{"formula": "NaLu2NbO6", "sg": "P2_1/c", "xc": "WC", "calculated smallest direct gap [eV]": 3.595}
{"formula": "CaInAlF6", "sg": "P312", "xc": "HSE", "calculated smallest direct gap [eV]": 5.235}
{"formula": "In7Te10", "sg": "R32", "xc": "r2SCANh", "calculated smallest direct gap [eV]": 1.895}
{"formula": "AgHgSI", "sg": "Pmma", "case": "+1.6% (001) biaxial strain", "xc": "DSH", "calculated smallest direct gap [eV]": 2.812}
{"formula": "InSH", "sg": "Pm", "xc": "HSE06+D3", "calculated smallest direct gap [eV]": 2.621}
{"formula": "RbIBr2", "sg": "R-3m", "xc": "r2SCANh+SOC", "calculated smallest direct gap [eV]": 2.932}
{"formula": "C13H16Ru", "sg": "P2_12_12_1", "case": "at 8 GPa", "xc": "r2SCAN+D3(BJ)", "calculated smallest direct gap [eV]": 3.318}
{"formula": "Cu2SrSe2", "sg": "P-3m1", "xc": "r²SCAN", "calculated smallest direct gap [eV]": 0.923}
{"formula": "GeH2ClI", "sg": "Pna2_1", "case": "at 6 GPa", "xc": "r2SCAN0", "calculated smallest direct gap [eV]": 5.163}
{"formula": "Ca2MoO5", "sg": "C2", "case": "-1.5% (001) biaxial strain", "xc": "DFT-LDA", "calculated smallest direct gap [eV]": 3.067}
{"formula": "CdZn4S2Se3", "sg": "Imm2", "case": "-3% (100) biaxial strain", "xc": "GGA-PBEsol", "calculated smallest direct gap [eV]": 1.196}
{"formula": "C4H10N2S4", "sg": "P2_1/c", "case": "under +1.5% shear between [010] and [001]", "xc": "rVV10", "calculated smallest direct gap [eV]": 0.630}